{"formula": "In4Te2SeS", "sg": "P3m1", "xc": "PBE+D3", "volume [Å³ per atom]": 32.6}
{"formula": "LaAgO2", "sg": "R-3m", "xc": "DFT-PBEsol", "volume [Å³ per atom]": 19.0}